Within r2SCAN+rVV10 with HSE06 band edges, the Ge(Sb) defect in orthorhombic Sb₂Se₃ (Wyckoff 4c, x = 0.36, y = 0.25, z = 0.96) is found to have a ZPL (e⁻ capture at q = 0) of 1.12 eV, a reorganization energy for electron capture by the q = 0 defect of 0.38 eV, an average vibrational quantum for electron capture by a centre of charge 0 of 16 meV, a Huang–Rhys factor (lower bound) for electron capture in the 0 charge state of 24.1, a classical ΔE_b for nonradiative electron capture at charge 0 of 0.35 eV and a luminescence band maximum for radiative capture of an electron by the defect with charge 0 of 0.74 eV.